Simulation summary

Task: estimate the HSE06 result for RuTi3 (Cmcm).
Answer: density of states within about 0.2 eV of the Fermi level 0.650 states/eV per atom

Q: What does GGA-PBEsol give for Pt3Ni4 (R-3m)?
A: The bulk modulus is 248 GPa.

Q: What does PBEsol+U give for a N atom occupying an O lattice site in U4Te3O4 (I4/mmm) (doped with 25% nitrogen)?
A: The density of states within about 0.4 eV of the Fermi level is 0.231 states/eV per atom, the spin polarisation near the Fermi level is 66.98 %, the net spin moment of the cell is 9.076 μB and the largest spin moment on one atom is 2.127 μB.

Q: What does GGA-PBEsol give for Ga3RhIr2Mg3 (P-62m)?
A: The bulk modulus is 135 GPa.

Task: estimate the evGW0@r²SCAN result for CsH6AsC2Se2 (C2/c).
Answer: theoretical widest gap near the Fermi level 5.066 eV and theoretical gap between filled and empty levels 5.066 eV

Task: estimate the TASK result for the (110) surface of MgNbRuAl (F-43m) (8.8 Å film).
Answer: work function 3.82 eV

Q: What does r²SCAN+D3(BJ) give for a sheet of CuTeSeCl (P21/c) (2 layers)?
A: The cleavage energy is 0.39 J/m2.

Q: What does SCAN give for a (111)-oriented surface of cubic diamond (C) (4.1 Å layer with hydrogen surface passivation)?
A: The ionization potential is 4.22 eV.

Q: What does r²SCAN+rVV10 give for a Pb atom occupying a Sb lattice site in InSbO3 (R3m) (site fraction 1/7)?
A: The substitution energy is 2.01 eV.

Q: What does SevenNet-l3i5+D3(BJ) (machine-learned potential) give for Ta3O7F (Cmmm)?
A: The volume is 12.3 Å³/atom.

Q: What does MACE-MPA-0 (machine-learned potential) give for a (110)-oriented surface of GaTi3O (Cmcm) (film thickness 8.9 Å)?
A: The surface energy is 1.86 J/m2.

Q: What does MS0 give for Ag2SiTe3 (Cc)?
A: The electron effective mass is 0.09 m_e.